2H-Ga3InN4 film 10 microns thick doped at 1 x 10^16 cm^-3
functional: GGA-PBEsol
energy above the binaries: 42.6 meV per atom

GaIn3Sb4 at −1.5% strain
functional: GGA-PBEsol
energy above the binaries: 10.3 meV per atom

0.7-micrometre layer of Al3InAsP3 containing 1 × 10¹⁵ dopant atoms per cubic centimetre
functional: GGA-PBEsol
energy above the binaries: 38.2 meV per atom

1 µm of In2AsP, doped to 3e16 cm⁻³
functional: GGA-PBEsol
energy above the binaries: 5.9 meV per atom

1.1-micrometre layer of Ga2AsP containing 1 × 10¹⁵ dopant atoms per cubic centimetre
functional: GGA-PBEsol
energy above the binaries: 8.4 meV per atom

GaSb under +1.3% strain
functional: GGA-PBEsol
energy above the binaries: 0.0 meV per atom

1 µm of GaAs, doped to 1e15 cm⁻³
functional: GGA-PBEsol
energy above the binaries: 0.0 meV per atom

GaIn3As4 under −1.3% strain
functional: GGA-PBEsol
energy above the binaries: 13.2 meV per atom

20 µm zinc-blende AlGaN2 layer doped at 2.8×10¹⁶ cm⁻³
functional: GGA-PBEsol
energy above the binaries: 16.0 meV per atom

4H-AlN layer (d = 20 µm, doping N = 4·10¹⁵ cm⁻³)
functional: GGA-PBEsol
energy above the binaries: 12.0 meV per atom

cubic (3C) Al3InN4 layer with a thickness of 20 µm and a doping density of 2 × 10¹⁵ cm⁻³
functional: GGA-PBEsol
energy above the binaries: 68.5 meV per atom

0.8 µm of Al3GaAs4, doped to 1e15 cm⁻³
functional: GGA-PBEsol
energy above the binaries: 3.2 meV per atom